UCe2Rb2Se6 (space group No. 12) / r²SCAN+rVV10 / DOS effective mass md* of the conduction band 12 mₑ / conduction band effective density of states Nc at room temperature 1.1e+21 cm^-3 / CB1–CB2 separation within the CBM spin channel 0.06 eV / spin splitting between the conduction band edges 0.83 eV / hole density-of-states effective mass 14 mₑ / 300 K effective density of valence-band states NV 1.3e+21 cm^-3
CdCaSrBr6 (space group No. 163) / r²SCAN+rVV10 / DOS effective mass md* of the conduction band 0.47 mₑ / conduction band effective density of states Nc at room temperature 8.2e+18 cm^-3 / energy separation between the two lowest conduction bands 0.36 eV / hole effective mass mp* 3.6 mₑ / hole density-of-states effective mass 6.6 mₑ / 300 K effective density of valence-band states NV 4.3e+20 cm^-3
InRb3Cs2Br6 (space group No. 12) / r²SCAN+rVV10 / DOS effective mass md* of the conduction band 1.0 mₑ / conduction band effective density of states Nc at room temperature 2.6e+19 cm^-3 / energy separation between the two lowest conduction bands 0.47 eV / hole effective mass mp* 7.8 mₑ / hole density-of-states effective mass 9.9 mₑ / 300 K effective density of valence-band states NV 7.8e+20 cm^-3
CuCe2KS4 (space group No. 63) / r²SCAN / DOS effective mass md* of the conduction band 1.3 mₑ / conduction band effective density of states Nc at room temperature 3.6e+19 cm^-3 / CB1–CB2 separation within the CBM spin channel 0.00 eV / hole density-of-states effective mass 26 mₑ / 300 K effective density of valence-band states NV 3.2e+21 cm^-3 / E(VB) − E(VB−1) in the spin channel of the valence-band maximum 0.00 eV
Co3Na2Cl8 (space group No. 166) / r²SCAN+U / DOS effective mass md* of the conduction band 26 mₑ / conduction band effective density of states Nc at room temperature 3.4e+21 cm^-3 / CB1–CB2 separation within the CBM spin channel 0.00 eV / hole effective mass mp* 3.2 mₑ / hole density-of-states effective mass 3.9 mₑ / 300 K effective density of valence-band states NV 1.9e+20 cm^-3
ZrCaGeO5 (space group No. 2) / r²SCAN / DOS effective mass md* of the conduction band 0.57 mₑ / conduction band effective density of states Nc at room temperature 1.1e+19 cm^-3 / energy separation between the two lowest conduction bands 0.67 eV / hole effective mass mp* 1.8 mₑ / hole density-of-states effective mass 11 mₑ / 300 K effective density of valence-band states NV 9.5e+20 cm^-3
CdCaBaP2 (space group No. 36) / r²SCAN+rVV10 / DOS effective mass md* of the conduction band 0.55 mₑ / conduction band effective density of states Nc at room temperature 1e+19 cm^-3 / energy separation between the two lowest conduction bands 0.79 eV / hole effective mass mp* 0.57 mₑ / hole density-of-states effective mass 0.85 mₑ / 300 K effective density of valence-band states NV 2e+19 cm^-3
NiBF5 (space group No. 15) / r²SCAN+U / DOS effective mass md* of the conduction band 30 mₑ / conduction band effective density of states Nc at room temperature 4.2e+21 cm^-3 / CB1–CB2 separation within the CBM spin channel 0.38 eV / hole effective mass mp* 4.3 mₑ / hole density-of-states effective mass 16 mₑ / 300 K effective density of valence-band states NV 1.6e+21 cm^-3
RhScSr2O5 (space group No. 36) / r²SCAN / DOS effective mass md* of the conduction band 4.4 mₑ / conduction band effective density of states Nc at room temperature 2.3e+20 cm^-3 / energy separation between the two lowest conduction bands 0.12 eV / hole effective mass mp* 5.4 mₑ / hole density-of-states effective mass 11 mₑ / 300 K effective density of valence-band states NV 8.7e+20 cm^-3
ThAg2NaCl8 (space group No. 10) / r²SCAN+rVV10 / DOS effective mass md* of the conduction band 9.1 mₑ / conduction band effective density of states Nc at room temperature 6.9e+20 cm^-3 / CB1–CB2 separation within the CBM spin channel 3.40 eV / hole effective mass mp* 3.0 mₑ / hole density-of-states effective mass 5.3 mₑ / 300 K effective density of valence-band states NV 3.1e+20 cm^-3
Hg2CsBr (space group No. 11) / r²SCAN+rVV10 / DOS effective mass md* of the conduction band 0.91 mₑ / conduction band effective density of states Nc at room temperature 2.2e+19 cm^-3 / energy separation between the two lowest conduction bands 0.00 eV / hole effective mass mp* 0.87 mₑ / hole density-of-states effective mass 1.9 mₑ / 300 K effective density of valence-band states NV 6.5e+19 cm^-3
CaB2S3O13 (space group No. 11) / r²SCAN / DOS effective mass md* of the conduction band 0.63 mₑ / conduction band effective density of states Nc at room temperature 1.3e+19 cm^-3 / energy separation between the two lowest conduction bands 0.27 eV / hole effective mass mp* 9.8 mₑ / hole density-of-states effective mass 10 mₑ / 300 K effective density of valence-band states NV 8.3e+20 cm^-3
Ag2CeCs2Se4 (space group No. 12) / r²SCAN+rVV10 / DOS effective mass md* of the conduction band 26 mₑ / conduction band effective density of states Nc at room temperature 3.3e+21 cm^-3 / energy separation between the two lowest conduction bands 0.01 eV / hole effective mass mp* 1.4 mₑ / hole density-of-states effective mass 3.9 mₑ / 300 K effective density of valence-band states NV 1.9e+20 cm^-3
Bi5AuCa8 (space group No. 82) / r²SCAN+rVV10 / DOS effective mass md* of the conduction band 5.3 mₑ / conduction band effective density of states Nc at room temperature 3e+20 cm^-3 / energy separation between the two lowest conduction bands 0.16 eV / hole effective mass mp* 0.78 mₑ / hole density-of-states effective mass 1.8 mₑ / 300 K effective density of valence-band states NV 6.1e+19 cm^-3
ErCu3Fe4O12 (space group Im-3) / r²SCAN+U / DOS effective mass md* of the conduction band 28 mₑ / conduction band effective density of states Nc at room temperature 3.8e+21 cm^-3 / CB1–CB2 separation within the CBM spin channel 0.00 eV / hole effective mass mp* 2.3 mₑ / hole density-of-states effective mass 4.4 mₑ / 300 K effective density of valence-band states NV 2.3e+20 cm^-3
ThEuF6 (space group No. 67) / r²SCAN / DOS effective mass md* of the conduction band 18 mₑ / conduction band effective density of states Nc at room temperature 1.9e+21 cm^-3 / CB1–CB2 separation within the CBM spin channel 0.02 eV / spin splitting between the conduction band edges 0.00 eV / E(VB) − E(VB−1) in the spin channel of the valence-band maximum 0.00 eV
PuZnNaO5 (space group No. 15) / r²SCAN / DOS effective mass md* of the conduction band 3.3 mₑ / conduction band effective density of states Nc at room temperature 1.5e+20 cm^-3 / CB1–CB2 separation within the CBM spin channel 0.01 eV / hole effective mass mp* 3.2 mₑ / hole density-of-states effective mass 3.6 mₑ / 300 K effective density of valence-band states NV 1.7e+20 cm^-3
AcNiRuO6 (space group P312) / r²SCAN+U / DOS effective mass md* of the conduction band 14 mₑ / conduction band effective density of states Nc at room temperature 1.4e+21 cm^-3 / CB1–CB2 separation within the CBM spin channel 0.16 eV / hole effective mass mp* 17 mₑ / hole density-of-states effective mass 18 mₑ / 300 K effective density of valence-band states NV 1.9e+21 cm^-3
BiYBa2O6 (space group No. 148) / r²SCAN / DOS effective mass md* of the conduction band 1.1 mₑ / conduction band effective density of states Nc at room temperature 3.1e+19 cm^-3 / energy separation between the two lowest conduction bands 2.86 eV / hole effective mass mp* 2.7 mₑ / hole density-of-states effective mass 9.4 mₑ / 300 K effective density of valence-band states NV 7.2e+20 cm^-3
KPuGeS3 (space group P21/m) / r²SCAN+rVV10 / DOS effective mass md* of the conduction band 3.5 mₑ / conduction band effective density of states Nc at room temperature 1.6e+20 cm^-3 / CB1–CB2 separation within the CBM spin channel 0.00 eV / spin splitting between the conduction band edges 0.03 eV / hole effective mass mp* 15 mₑ / hole density-of-states effective mass 10 mₑ
KMnCl4 (space group C2/c) / r²SCAN+U+rVV10 / DOS effective mass md* of the conduction band 6.7 mₑ / conduction band effective density of states Nc at room temperature 4.3e+20 cm^-3 / CB1–CB2 separation within the CBM spin channel 0.00 eV / hole effective mass mp* 11 mₑ / hole density-of-states effective mass 10 mₑ / 300 K effective density of valence-band states NV 8.5e+20 cm^-3
CaNa4Si2Se6 (space group No. 5) / r²SCAN / DOS effective mass md* of the conduction band 1.6 mₑ / conduction band effective density of states Nc at room temperature 5.2e+19 cm^-3 / energy separation between the two lowest conduction bands 0.65 eV / hole effective mass mp* 2.4 mₑ / hole density-of-states effective mass 5.4 mₑ / 300 K effective density of valence-band states NV 3.1e+20 cm^-3
BeLi4F6 (space group No. 9) / r²SCAN / DOS effective mass md* of the conduction band 0.78 mₑ / conduction band effective density of states Nc at room temperature 1.7e+19 cm^-3 / energy separation between the two lowest conduction bands 1.43 eV / hole effective mass mp* 12 mₑ / hole density-of-states effective mass 15 mₑ / 300 K effective density of valence-band states NV 1.4e+21 cm^-3
SnAuYS3 (space group No. 62) / r²SCAN / DOS effective mass md* of the conduction band 1.1 mₑ / conduction band effective density of states Nc at room temperature 2.7e+19 cm^-3 / energy separation between the two lowest conduction bands 0.00 eV / hole effective mass mp* 0.61 mₑ / hole density-of-states effective mass 0.63 mₑ / 300 K effective density of valence-band states NV 1.2e+19 cm^-3
In2CaTe4 (space group No. 97) / r²SCAN+rVV10 / DOS effective mass md* of the conduction band 0.23 mₑ / conduction band effective density of states Nc at room temperature 2.8e+18 cm^-3 / energy separation between the two lowest conduction bands 1.86 eV / hole effective mass mp* 0.63 mₑ / hole density-of-states effective mass 1.8 mₑ / 300 K effective density of valence-band states NV 6.2e+19 cm^-3
UPb2Cs3S6 (space group No. 12) / r²SCAN+rVV10 / DOS effective mass md* of the conduction band 2.7 mₑ / conduction band effective density of states Nc at room temperature 1.1e+20 cm^-3 / CB1–CB2 separation within the CBM spin channel 0.01 eV / spin splitting between the conduction band edges 0.27 eV / hole density-of-states effective mass 21 mₑ / 300 K effective density of valence-band states NV 2.5e+21 cm^-3
C16H32Co3N6O16S2 (space group P-1) / r²SCAN+rVV10 / DOS effective mass md* of the conduction band 24 mₑ / conduction band effective density of states Nc at room temperature 2.9e+21 cm^-3 / CB1–CB2 separation within the CBM spin channel 0.00 eV / hole density-of-states effective mass 17 mₑ / 300 K effective density of valence-band states NV 1.8e+21 cm^-3 / E(VB) − E(VB−1) in the spin channel of the valence-band maximum 0.01 eV
alpha-B2O3 / r²SCAN / DOS effective mass md* of the conduction band 3.2 mₑ / conduction band effective density of states Nc at room temperature 1.4e+20 cm^-3 / energy separation between the two lowest conduction bands 0.00 eV / hole effective mass mp* 9.1 mₑ / hole density-of-states effective mass 24 mₑ / 300 K effective density of valence-band states NV 3e+21 cm^-3
MnZn2SbO6 (space group No. 1) / r²SCAN+U / DOS effective mass md* of the conduction band 5.4 mₑ / conduction band effective density of states Nc at room temperature 3.2e+20 cm^-3 / CB1–CB2 separation within the CBM spin channel 1.57 eV / hole effective mass mp* 7.0 mₑ / hole density-of-states effective mass 10 mₑ / 300 K effective density of valence-band states NV 8.2e+20 cm^-3
SrSn(PO4)2 (space group C2/c) / r²SCAN / DOS effective mass md* of the conduction band 0.67 mₑ / conduction band effective density of states Nc at room temperature 1.4e+19 cm^-3 / energy separation between the two lowest conduction bands 0.54 eV / hole effective mass mp* 2.4 mₑ / hole density-of-states effective mass 2.7 mₑ / 300 K effective density of valence-band states NV 1.1e+20 cm^-3
K2Cs2SI2 (space group No. 139) / r²SCAN+rVV10 / DOS effective mass md* of the conduction band 0.39 mₑ / conduction band effective density of states Nc at room temperature 6.2e+18 cm^-3 / energy separation between the two lowest conduction bands 0.69 eV / hole effective mass mp* 1.7 mₑ / hole density-of-states effective mass 4.8 mₑ / 300 K effective density of valence-band states NV 2.6e+20 cm^-3
GdBa4SbO8 (space group No. 65) / r²SCAN / DOS effective mass md* of the conduction band 0.57 mₑ / conduction band effective density of states Nc at room temperature 1.1e+19 cm^-3 / CB1–CB2 separation within the CBM spin channel 0.67 eV / spin splitting between the conduction band edges 0.00 eV / hole effective mass mp* 5.0 mₑ / hole density-of-states effective mass 3.4 mₑ